Simulation summary

PtNiCuAl₃ in P3m1 was studied in PBEsol, where its mean atomic volume equals 13 Å³/atom.
Within GFN1-xTB (tight binding), WNb3S7Se in P3m1 is found to have a mean atomic volume of 17 Å³/atom.
Within PET-OMat-S (machine-learned potential), AgCo₂ in P3̄m1 is found to have a mean atomic volume of 13 Å³/atom.
Within MACE-MPA-0 (machine-learned potential), TiTaSi4 in C2/m (+1% biaxial strain in the (001) plane) is found to have a mean atomic volume of 15 Å³/atom.
TlGaO₂ in Fd3̄m (under 5 GPa pressure) was studied in PBEsol, where its mean atomic volume equals 17 Å³/atom.
Within PET-MAD-S 1.6 (machine-learned potential), GaB₃P₄ in P4̄3m is found to have a mean atomic volume of 14 Å³/atom.
Within PBE+U, Gd3Co3Ga in Cmcm is found to have a mean atomic volume of 20 Å³/atom.
Cs₂AuBr₄ in I4/mmm was studied in PBE, where its mean atomic volume equals 39 Å³/atom.